DFT results

Calculations on a Si dangling bond (backed by three Si, a centre of the Pb family) near the interface of Si(110)/SiO2/HfO2 system (0.9 Å into the Si from interface 1, the upper (110) face of Si against SiO2, total charge 0, reaction: Si• + H2 → Si-H + H) with r2SCAN+rVV10 (remark: one path at one site in one model; the released atom ends up bonded, not free; the same calculation in HSE06 missed its lab check) yield a forward activation energy of 1.33 eV, an energy of the transition state relative to the final state of 0.91 eV and a reaction energy, ΔE of 0.42 eV.

Calculations on a regular Si-O bond near the interface of nitrided SiO2 on 4H-SiC(11-20) (0.7 Å into the amorphous SiO2 from interface 1, total charge 0, reaction: Si-O + H2O → Si-OH + H-O) with r2SCAN+rVV10 (remark: one path at one site in one model; may include a change elsewhere in the stack; not checked against measurements) yield a forward activation energy of 1.23 eV, an energy of the transition state relative to the final state of 0.30 eV and a reaction energy, ΔE of 0.93 eV.

With r2SCAN, we obtain for oxygen vacancy near the a-SiO2/a-InGaZnO4 interface (1.6 Å into the amorphous SiO2 from interface 1, total charge +1, reaction: H in the O vacancy → the vacancy + H on a nearby anion) (remark: one path at one site in one model; may include a change elsewhere in the stack; not checked against measurements) a forward activation energy of 2.04 eV, an energy of the transition state relative to the final state of 2.20 eV and a reaction energy, ΔE of -0.16 eV.

With RPBE, we obtain for a Si dangling bond (backed by two O and one Si) near the interface of SiO2 on Si(110) (1.4 Å into the amorphous SiO2 from interface 1, total charge 0, reaction: Si-H → bare Si + H in a nearby bond) (remark: one path at one site in one model; the bonds that change differ from those named; a lower spin state wasn't relaxed; the same calculation in HSE06 missed its lab check) a forward activation energy of 2.99 eV and an energy of the transition state relative to the final state of 0.70 eV.